DFT results

compound & space group & functional & average volume per atom [Å3/atom] \\
\hline
MgCrN2 & Pna21 & DFT (r2SCAN) & 11.7 \\